DFT results

gaseous TaFCl2, name: dichlorofluorotantalum by ωB97X-D3(BJ) (remark: a ground state's spin is unsure) -> distance between the tantalum and fluorine atoms 1.842 angstrom, Ta(center)–Cl(ligand) distance 2.258 angstrom, Cl–Ta–Cl angle 120 deg, Cl-Ta-F bond angle 120 deg
bilayer of α-In2Se3-type Ga2S3 (fourfold side down) on α-In2Se3-type Ga2S3 (fourfold side up) in AcBbA CbBaC stacking, registry given bottom first, anions in caps by rev-vdW-DF2 (remark: not checked against measurements) -> interlayer shear mode frequency in the rigid-layer approximation 15.9 cm-1, ω_LBM (rigid layers) 27.4 cm-1
gas-phase dissociative ionization e⁻ + GaMe2(Me-amd) → GaMe2 + Me-amd⁺ (rearranged) + 2 e⁻, Me-amd: N,N'-dimethylacetamidinato by PBE0-D3(BJ)//ωB97X-D3(BJ) (remark: not checked against measurements) -> thermodynamic threshold (T = 0 K) 12.23 eV
In-Ga-Zn oxide (amorphous, 5:1:3 metal atomic ratio), In atom (bonded to 6 O; 3.85 Å from the defect) at interstitial H (charge -1; as H on metal; nearest metals Zn at 1.7 Å, In at 1.8 Å, Zn at 2.6 Å, Zn at 3.1 Å and Ga at 3.2 Å) by DFT (r2SCAN) (remark: such values missed their lab check, which had only other elements; a learned potential made the glass; usually not the lowest form at this charge) -> ¹¹⁵In quadrupolar coupling constant C_Q 153 MHz, electric-field-gradient (EFG) asymmetry η 0.31
Al(C2H5)(acac) adsorbed on Al/Ir-terminated IrAl(110), acac: acetylacetonate by r2SCAN+rVV10//rev-vdW-DF2 (remark: the same calculation in rev-vdW-DF2 missed its lab check) -> reaction energy to form it from solid aluminum and gaseous CH4, H2O and H2 2.87 eV
single Mn adatom on θ-TaN(0001), with a full layer of NH in the places of the next N by transition-state theory on RPBE with rev-vdW-DF2's prefactor (remark: the same calculation in r2SCAN+rVV10 missed its lab check on barriers; an idealized termination) -> per-path rate constant for hopping in the lowest-barrier direction at 25 °C 13 s⁻¹, per-path rate constant for hopping in the lowest-barrier direction at 100 °C 3000 s⁻¹, per-path rate constant for hopping in the lowest-barrier direction at 250 °C 1.5e+06 s⁻¹, per-path rate constant for hopping in the lowest-barrier direction at 400 °C 4.6e+07 s⁻¹
ordered Mg0.75Hg0.25 (P63/mmc, hexagonal), geometry optimized at the r²SCAN level by DFT (r2SCAN) -> v_F (Fermi-surface average) 8.78 ×10⁵ m/s
gaseous MgEt2, name: diethylmagnesium by ωB97M-V//ωB97X-D3(BJ) -> ΔE_relax (cation, neutral geometry → cation geometry) -0.41 eV